Computed values

Task: estimate the r2SCAN result for cubic Ni3FeCo4 in Im-3m, cubic.
Answer: total magnetic moment per atom 1.58 μ_B/atom

Q: What does PBEsol give for tetragonal MoK2F5 in P4/mmm, tetragonal (remark: not the ground state; doubtful: two programs disagree under PBEsol)?
A: The total magnetic moment per atom is 0.38 μ_B/atom.

Task: estimate the PBEsol+SOC result for tetragonal VPb2O4 in I4/mmm, tetragonal.
Answer: total magnetic moment per atom 0.14 μ_B/atom

Q: What does r2SCAN give for rhombohedral Cu3Co in R-3m, rhombohedral (same cell size and shape as CoPt3)?
A: The total magnetic moment per atom is 0.51 μ_B/atom.

Task: estimate the LDA result for Ni6CoSb in P-6m2.
Answer: total magnetic moment per atom 0.41 μ_B/atom

Task: estimate the r2SCAN+rVV10 result for spinel Ni2GeO4 (under 16 GPa pressure).
Answer: total magnetic moment per atom 0.57 μ_B/atom

Q: What does PBEsol give for Fe5Sn in P-3m1?
A: The total magnetic moment per atom is 1.85 μ_B/atom.

Q: What does LDA give for tetragonal Ag2FePd3 in P4/mmm, tetragonal (remark: doubtful: it relaxed to a cell whose proportions differ from the given one's by over 8%)?
A: The total magnetic moment per atom is 0.59 μ_B/atom.